Calculated properties

compound, space group, theory, average volume per atom [A^3/atom]
Ba5Te3F4, "P4/mmm, #123", r²SCAN, 29